Calculated properties

Q: What does HSE06 (relaxed in HSE06) give for an interstitial O2 molecule in amorphous InGaZnO4 of low density (4.75 g/cm³) (remark: a learned potential made the glass; not checked against measurements, and a related check on crystals missed)?
A: The standard deviation of the transition level ε(-1/-2) over void-adjacent sites is 0.21 eV.